{"compound": "tetragonal HfTi2NbN4", "space_group": "P4mm", "system": "C_N center (next to 1 Hf, 4 Nb and 1 Ti), 1 out of 16", "method": "DFT (PBEsol)", "remark": "doubtful", "substitution energy [eV]": 1.22}
{"compound": "SrPd6Si4", "space_group": "P-6m2", "system": "Pt substituting for Pd (12-fold site), 1 in 18", "method": "PET-OMat-S (machine-learned potential)", "substitution energy [eV]": -0.21}
{"compound": "tetragonal TaMoN", "space_group": "P4/nmm", "system": "Na_Ta center, 1 out of 8", "method": "HSE06 hybrid DFT", "substitution energy [eV]": 2.21}
{"compound": "hexagonal Mg2RhGa", "space_group": "P63/mmc", "system": "Al_Ga center, 1 out of 8", "method": "PET-MAD-S 1.6 (machine-learned potential)", "substitution energy [eV]": -0.07}
{"compound": "hexagonal YCu2Zn3", "space_group": "P6/mmm", "system": "Au_Cu center, 1 out of 12", "method": "mBEEF", "remark": "doubtful: it includes the strain energy of another functional's geometry", "substitution energy [eV]": -0.73}
{"compound": "cubic BeCd3S4", "space_group": "P-43m", "system": "Te_S center, 1 out of 16", "method": "r2SCAN meta-GGA", "substitution energy [eV]": 1.05}
{"compound": "tetragonal YSc2Al", "space_group": "P4/mmm", "system": "Hf_Y center, 1 out of 8", "method": "OFR2", "remark": "doubtful: it includes the strain energy of another functional's geometry", "substitution energy [eV]": 0.08}
{"compound": "tetragonal Zr4NiCu", "space_group": "I422", "system": "Nb_Zr center, 1 out of 16", "method": "HSE06 hybrid DFT", "remark": "doubtful: the cells may differ in a second way, such as a distortion that only some of them made, so their differences needn't come from the stated change", "substitution energy [eV]": 0.33}
{"compound": "hexagonal CaCu2Si", "space_group": "P63/mmc", "system": "Zn_Cu center, 1 out of 16", "method": "DFT (PBEsol)", "substitution energy [eV]": 0.19}
{"compound": "triclinic Hg5Zn2Se7", "space_group": "P1", "system": "Sb_Se center (site 2 of 4), 1 out of 14", "method": "HSE06 hybrid DFT", "substitution energy [eV]": 1.88}
{"compound": "tetragonal CdHgZn2S4", "space_group": "P-42m", "system": "Al_Zn center, 1 out of 8", "method": "PET-OMat-S (machine-learned potential)", "substitution energy [eV]": -0.46}
{"compound": "Zr2TiS2Se4", "space_group": "P3m1", "system": "Ta substituting for Zr (next to 6 Se), 1 in 8", "method": "mBEEF", "remark": "doubtful: it includes the strain energy of another functional's geometry", "substitution energy [eV]": 2.30}
{"compound": "trigonal Bi2Sb4S2Te7", "space_group": "P3m1", "system": "Se_Te center (site 5 of 7), 1 out of 21", "method": "rVV10", "remark": "doubtful: the cells may differ in a second way, such as a distortion that only some of them made, so their differences needn't come from the stated change", "substitution energy [eV]": -0.28}
{"compound": "NaBa3RuO6", "space_group": "R-3c", "system": "Y substituting for Ba, 1 in 12", "method": "r²SCAN+rVV10", "remark": "not the ground state", "substitution energy [eV]": -1.24}
{"compound": "Ca3GaO", "space_group": "Pm-3m", "system": "Pb substituting for Ga, 1 in 7", "method": "SCAN+rVV10", "remark": "doubtful: it includes the strain energy of another functional's geometry", "substitution energy [eV]": -1.45}
{"compound": "tetragonal CuCo2Te4", "space_group": "I41/amd", "system": "Sb_Te center, 1 out of 16", "method": "HSE06 hybrid DFT", "substitution energy [eV]": 0.76}